rhombohedral Sc6S5 (R-3m, no. 166) by DFT (r2SCAN) => ⟨γ⟩_Wulff 1.00 J/m^2, surface area fraction of the dominant form on the equilibrium crystal shape 43 %, particle flatness (Wulff model) 1, elongation of the equilibrium morphology 1.33, sphericity Ψ of the equilibrium particle shape 0.93, 5 nm particle formation energy -1.714 eV atom⁻¹
NaCaBi (P4/nmm) by r2SCAN+rVV10 => ⟨γ⟩_Wulff 0.38 J/m^2, elongation of the equilibrium morphology 1, sphericity Ψ of the equilibrium particle shape 0.89, 5 nm particle formation energy -0.601 eV atom⁻¹
orthorhombic BiSc3Te2 (Cmcm, no. 63) by r2SCAN+rVV10 => ⟨γ⟩_Wulff 0.92 J/m^2, particle flatness (Wulff model) 1.024, elongation of the equilibrium morphology 1.1, sphericity Ψ of the equilibrium particle shape 0.94, 5 nm particle formation energy -1.021 eV atom⁻¹
tetragonal Cu2CdGeTe4 (I-4, no. 82) by r2SCAN+rVV10 => ⟨γ⟩_Wulff 0.50 J/m^2, surface area fraction of the dominant form on the equilibrium crystal shape 24 %, particle flatness (Wulff model) 1, elongation of the equilibrium morphology 1.09, sphericity Ψ of the equilibrium particle shape 0.96, 5 nm particle formation energy -0.075 eV atom⁻¹
rhombohedral Y2Hf2N3 (R-3m, no. 166) by DFT (r2SCAN) => ⟨γ⟩_Wulff 1.339 J/m^2, surface area fraction of the dominant form on the equilibrium crystal shape 97 %, particle flatness (Wulff model) 1, elongation of the equilibrium morphology 1.12, sphericity Ψ of the equilibrium particle shape 0.81, 5 nm particle formation energy -1.490 eV atom⁻¹
Ti3GeC2 MAX phase by DFT (PBEsol) => ⟨γ⟩_Wulff 2.44 J/m^2, surface area fraction of the dominant form on the equilibrium crystal shape 44 %, particle flatness (Wulff model) 1, elongation of the equilibrium morphology 1.26, sphericity Ψ of the equilibrium particle shape 0.93, 5 nm particle formation energy -0.696 eV atom⁻¹
trigonal YZr2N3 (P-3m1, no. 164) by DFT (r2SCAN) => ⟨γ⟩_Wulff 1.453 J/m^2, surface area fraction of the dominant form on the equilibrium crystal shape 99 %, particle flatness (Wulff model) 1, elongation of the equilibrium morphology 1, sphericity Ψ of the equilibrium particle shape 0.81, 5 nm particle formation energy -1.785 eV atom⁻¹
tetragonal TlNiS (P4/nmm, no. 129) by r2SCAN+rVV10 => ⟨γ⟩_Wulff 0.339 J/m^2, particle flatness (Wulff model) 1.23, elongation of the equilibrium morphology 1, sphericity Ψ of the equilibrium particle shape 0.95, 5 nm particle formation energy -0.249 eV atom⁻¹
tetragonal Y2BiO2 (I4/mmm, no. 139) by DFT (PBEsol) => ⟨γ⟩_Wulff 0.875 J/m^2, surface area fraction of the dominant form on the equilibrium crystal shape 49 %, particle flatness (Wulff model) 1.06, elongation of the equilibrium morphology 1, sphericity Ψ of the equilibrium particle shape 0.91, 5 nm particle formation energy -2.635 eV atom⁻¹
monoclinic TiNb5C5 (Cm, no. 8) by DFT (r2SCAN) => ⟨γ⟩_Wulff 2.02 J/m^2, surface area fraction of the dominant form on the equilibrium crystal shape 65.8 %, particle flatness (Wulff model) 1, elongation of the equilibrium morphology 1.03, sphericity Ψ of the equilibrium particle shape 0.81, 5 nm particle formation energy -0.547 eV atom⁻¹
YCrB4 (Pbam) by DFT (PBEsol) => ⟨γ⟩_Wulff 2.957 J/m^2, surface area fraction of the dominant form on the equilibrium crystal shape 27 %, particle flatness (Wulff model) 1.01, elongation of the equilibrium morphology 1.04, sphericity Ψ of the equilibrium particle shape 0.95, 5 nm particle formation energy -0.494 eV atom⁻¹
tetragonal LaCu2Ga2 (I4/mmm, no. 139) by r2SCAN+rVV10 => ⟨γ⟩_Wulff 1.356 J/m^2, particle flatness (Wulff model) 1.21, elongation of the equilibrium morphology 1, sphericity Ψ of the equilibrium particle shape 0.95, 5 nm particle formation energy -0.283 eV atom⁻¹
rhombohedral CaHf3N4 (R-3m, no. 166), face: (0 0 1) by DFT (r2SCAN) => ⟨γ⟩_Wulff 1.45 J/m^2, surface area fraction of the dominant form on the equilibrium crystal shape 91 %, particle flatness (Wulff model) 1.09, elongation of the equilibrium morphology 1, sphericity Ψ of the equilibrium particle shape 0.83, 5 nm particle formation energy -1.704 eV atom⁻¹
rhombohedral Y2AsO (R-3m, no. 166) by r2SCAN+rVV10 => ⟨γ⟩_Wulff 0.819 J/m^2, surface area fraction of the dominant form on the equilibrium crystal shape 44 %, particle flatness (Wulff model) 1, elongation of the equilibrium morphology 1.04, sphericity Ψ of the equilibrium particle shape 0.91, 5 nm particle formation energy -2.162 eV atom⁻¹
monoclinic Sc3In2Te6 (C2/m, no. 12) by DFT (r2SCAN) => ⟨γ⟩_Wulff 0.22 J/m^2, surface area fraction of the dominant form on the equilibrium crystal shape 52 %, particle flatness (Wulff model) 2.601, elongation of the equilibrium morphology 1.05, sphericity Ψ of the equilibrium particle shape 0.75, 5 nm particle formation energy -1.002 eV atom⁻¹
tetragonal Na2CuAl7 (P4mm, no. 99), face: (0 0 1) by r2SCAN+rVV10 (remark: with most of the surface rearranged) => ⟨γ⟩_Wulff 1.03 J/m^2, surface area fraction of the dominant form on the equilibrium crystal shape 28 %, particle flatness (Wulff model) 1, elongation of the equilibrium morphology 1.11, sphericity Ψ of the equilibrium particle shape 0.97, 5 nm particle formation energy 0.169 eV atom⁻¹
orthorhombic MgGa2SiN4 (Pmn2_1, no. 31) by r2SCAN+rVV10 => ⟨γ⟩_Wulff 2.30 J/m^2, surface area fraction of the dominant form on the equilibrium crystal shape 37 %, particle flatness (Wulff model) 1.024
tetragonal CaNiBN (P4/nmm, no. 129) by DFT (PBEsol) => ⟨γ⟩_Wulff 1.09 J/m^2, surface area fraction of the dominant form on the equilibrium crystal shape 53 %, particle flatness (Wulff model) 1.77, elongation of the equilibrium morphology 1, sphericity Ψ of the equilibrium particle shape 0.84, 5 nm particle formation energy -0.828 eV atom⁻¹
monoclinic CaZrV2O8 (C2/c, no. 15) by r2SCAN+rVV10 => ⟨γ⟩_Wulff 0.89 J/m^2, surface area fraction of the dominant form on the equilibrium crystal shape 24 %, particle flatness (Wulff model) 1, elongation of the equilibrium morphology 1.49, sphericity Ψ of the equilibrium particle shape 0.897, 5 nm particle formation energy -3.024 eV atom⁻¹
tetragonal Ta2Ga (P4_2/mnm, no. 136) by DFT (r2SCAN) => ⟨γ⟩_Wulff 2.46 J/m^2, particle flatness (Wulff model) 1, elongation of the equilibrium morphology 1.03, sphericity Ψ of the equilibrium particle shape 0.97, 5 nm particle formation energy 0.041 eV atom⁻¹
monoclinic LiLa2S3 (C2/m, no. 12) by DFT (r2SCAN) => ⟨γ⟩_Wulff 0.50 J/m^2, particle flatness (Wulff model) 1.064, elongation of the equilibrium morphology 1, sphericity Ψ of the equilibrium particle shape 0.82, 5 nm particle formation energy -2.068 eV atom⁻¹
monoclinic CsAg3Se2 (C2/m, no. 12) by DFT (r2SCAN) => ⟨γ⟩_Wulff 0.29 J/m^2, surface area fraction of the dominant form on the equilibrium crystal shape 27 %, particle flatness (Wulff model) 1.01, elongation of the equilibrium morphology 1.24, sphericity Ψ of the equilibrium particle shape 0.91, 5 nm particle formation energy -0.476 eV atom⁻¹
orthorhombic KCuTiTe3 (Cmcm, no. 63) by r2SCAN+rVV10 => ⟨γ⟩_Wulff 0.411 J/m^2, surface area fraction of the dominant form on the equilibrium crystal shape 32 %, particle flatness (Wulff model) 1.11, elongation of the equilibrium morphology 1.12, sphericity Ψ of the equilibrium particle shape 0.93, 5 nm particle formation energy -0.700 eV atom⁻¹
hexagonal Y3Ge5 (P-62c, no. 190) by DFT (r2SCAN) (remark: with most of the surface rearranged) => ⟨γ⟩_Wulff 0.892 J/m^2, surface area fraction of the dominant form on the equilibrium crystal shape 68 %, particle flatness (Wulff model) 1, elongation of the equilibrium morphology 1.17, sphericity Ψ of the equilibrium particle shape 0.93, 5 nm particle formation energy -0.620 eV atom⁻¹
orthorhombic CaPtGe (Pnma, no. 62), face: (1 0 1) by DFT (r2SCAN) => ⟨γ⟩_Wulff 0.91 J/m^2, surface area fraction of the dominant form on the equilibrium crystal shape 44.5 %, particle flatness (Wulff model) 1.1, elongation of the equilibrium morphology 1.2, sphericity Ψ of the equilibrium particle shape 0.91, 5 nm particle formation energy -0.833 eV atom⁻¹
Ba4TiN4 (P-1) by DFT (r2SCAN) => ⟨γ⟩_Wulff 0.53 J/m^2, surface area fraction of the dominant form on the equilibrium crystal shape 24 %, particle flatness (Wulff model) 1.23, elongation of the equilibrium morphology 1.222, sphericity Ψ of the equilibrium particle shape 0.89, 5 nm particle formation energy -0.928 eV atom⁻¹
tetragonal Cu3GaTe4 (I-42m, no. 121) by r2SCAN+rVV10 (remark: with most of the surface rearranged) => ⟨γ⟩_Wulff 0.573 J/m^2, surface area fraction of the dominant form on the equilibrium crystal shape 22 %, particle flatness (Wulff model) 1.03, elongation of the equilibrium morphology 1, sphericity Ψ of the equilibrium particle shape 0.98, 5 nm particle formation energy -0.079 eV atom⁻¹
hexagonal SrRh6Ge4 (P-6m2, no. 187) by DFT (r2SCAN) => ⟨γ⟩_Wulff 1.63 J/m^2, surface area fraction of the dominant form on the equilibrium crystal shape 47 %, particle flatness (Wulff model) 1.049, elongation of the equilibrium morphology 1, sphericity Ψ of the equilibrium particle shape 0.96, 5 nm particle formation energy -0.481 eV atom⁻¹
orthorhombic Sr3MnRuO7 (Cmcm, no. 63) by DFT (r2SCAN) => ⟨γ⟩_Wulff 0.937 J/m^2, surface area fraction of the dominant form on the equilibrium crystal shape 42 %, particle flatness (Wulff model) 1.42, elongation of the equilibrium morphology 1.03, sphericity Ψ of the equilibrium particle shape 0.86, 5 nm particle formation energy -2.360 eV atom⁻¹
Sc4GeS3 (C2/m) by r2SCAN+rVV10 => ⟨γ⟩_Wulff 0.861 J/m^2, particle flatness (Wulff model) 1, elongation of the equilibrium morphology 1.04, sphericity Ψ of the equilibrium particle shape 0.81, 5 nm particle formation energy -1.734 eV atom⁻¹
tetragonal Ba3Ti2O7 (I4/mmm, no. 139) by r2SCAN+rVV10 => ⟨γ⟩_Wulff 0.88 J/m^2, surface area fraction of the dominant form on the equilibrium crystal shape 50 %, particle flatness (Wulff model) 1.88, elongation of the equilibrium morphology 1, sphericity Ψ of the equilibrium particle shape 0.83, 5 nm particle formation energy -3.298 eV atom⁻¹
rhombohedral Y4BiTe3 (R-3m, no. 166) by r2SCAN+rVV10 => ⟨γ⟩_Wulff 0.63 J/m^2, surface area fraction of the dominant form on the equilibrium crystal shape 86 %, particle flatness (Wulff model) 1.045, elongation of the equilibrium morphology 1, sphericity Ψ of the equilibrium particle shape 0.82, 5 nm particle formation energy -1.284 eV atom⁻¹